First-principles data

Bi2 O6 Zn1 (P42/mnm)
functional: r2SCAN
shortest Zn–O bond length: 2.08 Å
shortest Bi–O bond length: 2.10 Å

Al1 Ru6 Ti5 (Immm)
functional: r2SCAN
average Bader volume of Ti: 9.0 Å³
average Bader volume of Ru: 19.9 Å³
average Bader volume of Al: 6.1 Å³

Rb2P2S6 (Immm)
functional: r²SCAN+SOC
electronic band gap at the r2SCAN+SOC level: 2.01 eV

I4 Mn1 Ni1 (R-3m)
functional: r²SCAN+U+rVV10
hole effective density of states (Nv) at 300 K: 8.6e+19 cm^-3
energy separation to the next valence band of the same spin: 0.00 eV
absolute VBM↑–VBM↓ separation: 0.31 eV